| Crystal | Space group | System | experiment | Functional | Result |
|---|---|---|---|---|---|
| GeCO4 | I-4 | - | - | hybrid DFT (HSE06) | photon energy at which the absorption coefficient reaches 10 μm⁻¹ 7.846 eV; reflectance at 589 nm 5.738 %; refractive index at 589 nm 1.630; k (589 nm) 0.000 |
| ScB3N4 | P-43m | chemically ordered, P-43m | - | hybrid DFT (HSE06) | photon energy at which the absorption coefficient reaches 10 μm⁻¹ 4.944 eV; reflectance at 589 nm 15.80 %; refractive index at 589 nm 2.319; k (589 nm) 0.000; refractive index at 193 nm 3.267; k (193 nm) 0.598 |
| thortveitite-type magnesium pyroarsenate | - | +1% [010] uniaxial strain | - | PBEsol0 | photon energy at which the absorption coefficient reaches 10 μm⁻¹ 7.124 eV; reflectance at 589 nm 6.270 %; refractive index at 589 nm 1.668; k (589 nm) 0.000; refractive index at 193 nm 1.909; k (193 nm) 0.044 |
| AgNaIn2Te4 | I-42m | on the lattice of AgCuIn2Te4 | - | hybrid DFT (HSE06) | photon energy at which the absorption coefficient reaches 10 μm⁻¹ 2.214 eV; reflectance at 589 nm 26.55 %; refractive index at 589 nm 3.077; k (589 nm) 0.366; refractive index at 193 nm 1.950; k (193 nm) 2.058 |
| CaBiO3 | R-3 | - | - | r²SCAN+D3(BJ) | photon energy at which the absorption coefficient reaches 10 μm⁻¹ 1.472 eV; reflectance at 589 nm 18.98 %; refractive index at 589 nm 1.563; k (589 nm) 1.071; refractive index at 193 nm 2.085; k (193 nm) 1.365 |
| c-boron nitride | - | - | refractive index = 2.12 (cubic) | v2-sregTM | photon energy at which the absorption coefficient reaches 10 μm⁻¹ 9.262 eV; reflectance at 589 nm 13.32 %; refractive index at 589 nm 2.149; k (589 nm) 0.000; refractive index at 193 nm 2.404; k (193 nm) 0.000 |
| In4AlP3As2 | Imm2 | - | - | r²SCAN50 | photon energy at which the absorption coefficient reaches 10 μm⁻¹ 4.198 eV; reflectance at 589 nm 20.96 %; refractive index at 589 nm 2.689; k (589 nm) 0.000; refractive index at 193 nm 3.779; k (193 nm) 1.612 |
| HfOI2 | R3m | at a pressure of 0.5 GPa | - | HSE06+D3 | photon energy at which the absorption coefficient reaches 10 μm⁻¹ 3.522 eV; reflectance at 589 nm 22.64 %; refractive index at 589 nm 2.807; k (589 nm) 0.145; refractive index at 193 nm 2.219; k (193 nm) 1.442 |
| In3GaAl2As6 | Cm | - | - | TPSS | photon energy at which the absorption coefficient reaches 10 μm⁻¹ 1.794 eV; reflectance at 589 nm 40.88 %; refractive index at 589 nm 4.231; k (589 nm) 1.123; refractive index at 193 nm 1.055; k (193 nm) 2.423 |
| Al3GaO4 | C2 | biaxial ε∥ = -2%, (001) plane | - | DFT (r2SCAN) | photon energy at which the absorption coefficient reaches 10 μm⁻¹ 2.783 eV; reflectance at 589 nm 14.35 %; refractive index at 589 nm 2.220; k (589 nm) 0.000; refractive index at 193 nm 1.919; k (193 nm) 0.626 |
| SnPbMg2Se2Te2 | P3m1 | biaxial ε∥ = -2%, (0001) plane | - | hybrid DFT (HSE06) | photon energy at which the absorption coefficient reaches 10 μm⁻¹ 2.687 eV; reflectance at 589 nm 27.35 %; refractive index at 589 nm 3.192; k (589 nm) 0.005; refractive index at 193 nm 1.514; k (193 nm) 1.685 |
| Sb4S2Se3Te | Pm | fixed In4S2Se3Te cell | - | mTASK | photon energy at which the absorption coefficient reaches 10 μm⁻¹ 1.581 eV; reflectance at 589 nm 53.05 %; refractive index at 589 nm 5.581; k (589 nm) 2.058; refractive index at 193 nm 0.770; k (193 nm) 1.702 |
| Sn3GeO8 | Immm | - | - | DFT (r2SCAN) | photon energy at which the absorption coefficient reaches 10 μm⁻¹ 4.031 eV; reflectance at 589 nm 12.15 %; refractive index at 589 nm 2.070; k (589 nm) 0.003; refractive index at 193 nm 2.314; k (193 nm) 0.501 |
| Zn2Pb3S3Se2 | R-3m | - | - | DFT (r2SCAN) | photon energy at which the absorption coefficient reaches 10 μm⁻¹ 1.868 eV; reflectance at 589 nm 44.85 %; refractive index at 589 nm 4.827; k (589 nm) 1.028; refractive index at 193 nm 1.115; k (193 nm) 1.880 |
| Lu2S3 | R-3m | - | - | rev-vdW-DF2 | photon energy at which the absorption coefficient reaches 10 μm⁻¹ 2.817 eV; reflectance at 589 nm 24.26 %; refractive index at 589 nm 2.941; k (589 nm) 0.000; refractive index at 193 nm 2.121; k (193 nm) 1.788 |
| Bi2TeO6 | Cmce | at 9 GPa | - | DFT (PBEsol) | photon energy at which the absorption coefficient reaches 10 μm⁻¹ 2.751 eV; reflectance at 589 nm 21.58 %; refractive index at 589 nm 2.734; k (589 nm) 0.048; refractive index at 193 nm 2.571; k (193 nm) 1.502 |
| Rb4TaNb3N8 | P-4 | fixed K4TaNb3N8 cell | - | DFT (PBEsol) | photon energy at which the absorption coefficient reaches 10 μm⁻¹ 2.574 eV; reflectance at 589 nm 26.34 %; refractive index at 589 nm 3.108; k (589 nm) 0.000; refractive index at 193 nm 2.045; k (193 nm) 1.394 |
| Ag2AsOF5 | Imm2 | - | - | MS-PBEl | photon energy at which the absorption coefficient reaches 10 μm⁻¹ 5.303 eV; reflectance at 589 nm 5.492 %; refractive index at 589 nm 1.610; k (589 nm) 0.042; refractive index at 193 nm 1.737; k (193 nm) 0.337 |
| cubic potassium cadmium fluoride | Pm-3m | - | KCdF3 (Pnma): refractive index = 1.46 (at 589 nm) | DFT (PBEsol) | photon energy at which the absorption coefficient reaches 10 μm⁻¹ 5.115 eV; reflectance at 589 nm 4.674 %; refractive index at 589 nm 1.552; k (589 nm) 0.000; refractive index at 193 nm 1.684; k (193 nm) 0.530 |
| Ga2Al2NAs3 | P-4m2 | biaxial ε∥ = +1.5%, (001) plane | - | N12-SX | photon energy at which the absorption coefficient reaches 10 μm⁻¹ 2.226 eV; reflectance at 589 nm 30.86 %; refractive index at 589 nm 3.476; k (589 nm) 0.273; refractive index at 193 nm 2.071; k (193 nm) 2.979 |
| TaVP2O10 | P4mm | at a pressure of 6 GPa | - | DFT (r2SCAN) | photon energy at which the absorption coefficient reaches 10 μm⁻¹ 2.479 eV; reflectance at 589 nm 18.34 %; refractive index at 589 nm 2.495; k (589 nm) 0.080; refractive index at 193 nm 1.847; k (193 nm) 1.201 |
| MgO | P3m1 | on the lattice of ZnO | unstrained MgO (Fm-3m): refractive index = 1.7366 (at 589 nm, isotropic) | DFT (r2SCAN) | photon energy at which the absorption coefficient reaches 10 μm⁻¹ 4.981 eV; reflectance at 589 nm 6.457 %; refractive index at 589 nm 1.681; k (589 nm) 0.000; refractive index at 193 nm 1.871; k (193 nm) 0.312 |
| strontium aluminate | P21 | biaxial ε∥ = -1%, (010) plane | unstrained SrAl2O4 (P21): refractive index = 1.649 (at 589 nm, least principal value) | DFT (r2SCAN) | photon energy at which the absorption coefficient reaches 10 μm⁻¹ 6.434 eV; reflectance at 589 nm 6.371 %; refractive index at 589 nm 1.675; k (589 nm) 0.000; refractive index at 193 nm 2.000; k (193 nm) 0.149 |
| K2H4CoSe2O10 | P-1 | on the lattice of K2H4CoS2O10 | - | DFT (PBEsol) | photon energy at which the absorption coefficient reaches 10 μm⁻¹ 4.601 eV; reflectance at 589 nm 11.51 %; refractive index at 589 nm 2.015; k (589 nm) 0.132; refractive index at 193 nm 1.723; k (193 nm) 0.579 |